Computed values

Zr2Te3 (P-31c); r2SCAN, from the optical spectrum; plasma energy of the free electrons: 2.39 eV
DyFe2SiC (Cmcm); DFT-r2SCAN; shear modulus: 84 GPa; Young's modulus: 211 GPa